Computed values

half-Heusler LiMgAs by DD-r2SCANH with spin-orbit coupling → difference between the lowest direct and fundamental band gaps (E$_{dir}$ − E$_g$) in DD-r2SCANH 0.69 eV
BaTiN2 (Pbca) by DD-r2SCANH with spin-orbit coupling → difference between the lowest direct and fundamental band gaps (E$_{dir}$ − E$_g$) in DD-r2SCANH 0.00 eV
inverse spinel Mg$_2$TiO$_4$ (Imma) by DD-r2SCANH → difference between the lowest direct and fundamental band gaps (E$_{dir}$ − E$_g$) in DD-r2SCANH 0.04 eV
CuBe3AlO5 (R-3m) by DD-r2SCANH with spin-orbit coupling → difference between the lowest direct and fundamental band gaps (E$_{dir}$ − E$_g$) in DD-r2SCANH 0.06 eV